orthorhombic BaY3Ru (Pmma, no. 51) by PBEsol => frequency of the lowest Γ-point optical mode (negative values denote imaginary frequencies) 51.82 cm⁻¹